HSE06 run on Ti3MoAl2 in P-3m1, (10-10) surface, 15.4 Å film finished: computed band gap = 0.00 eV
HSE06 run on tetragonal Nb₂Mo (0 0 1) surface in I4/mmm, no. 139, 14.6 Å thick film finished: work function = 3.79 eV
BEEF-vdW run on orthorhombic ScNi₂Ge₃ in Fmmm, no. 69 finished: density of states within about 0.4 eV of the Fermi level = 0.513 states/eV per atom
HSE06 run on Ba2GeTe5 in Cm, neutral Te vacancy (site 2 of 4), 32-atom cell finished: density of states within about 0.4 eV of the Fermi level = 0.077 states/eV per atom
r²SCAN run on tetragonal TiNbSi₂As₂ in P4mm, no. 99, vanadium at the Ti position, sublattice concentration 1/4 finished: lattice constant a = 3.473 Å, lattice constant c = 7.834 Å, mean distance from the doped site to its 9 nearest neighbours = 2.620 Å, change in volume per atom = -1.111 %
LDA run on tetragonal LaAg₂Sn₂ (1 0 0) surface in I4/mmm, no. 139, 4.5 Å thick film (remark: doubtful) finished: density of states within about 0.2 eV of the Fermi level = 0.371 states/eV per atom
rev-vdW-DF2 run on hcp elemental silver in P6₃/mmc, no. 194, substitutional Li dopant (Li_Ag), sublattice concentration 1/36 finished: density of states within about 0.4 eV of the Fermi level = 0.281 states/eV per atom
r²SCAN run on orthorhombic NbRhNi (1 0 0) surface in Amm2, no. 38, 13.5 Å thick film finished: work function = 4.49 eV
LDA run on hexagonal Ti₄SnBiN₂ in P6̄m2, no. 187, neutral Bi vacancy (V_Bi), 32-site supercell finished: density of states within about 0.4 eV of the Fermi level = 0.637 states/eV per atom
PBEsol+SOC run on UCrO4 in P21/c, (001) surface, 10.7 Å film finished: surface energy = 1.02 J/m2
PBEsol run on L12 MnPt₃ (3 1 1) surface, 4.7 Å thick film finished: density of states within about 0.2 eV of the Fermi level = 1.146 states/eV per atom, spin polarisation near the Fermi level = 25.84 %
PBEsol run on trigonal Ga₅AlN₃As₃ (101̄0) surface in P31m, no. 157, 16.0 Å thick film finished: surface energy = -0.19 J/m2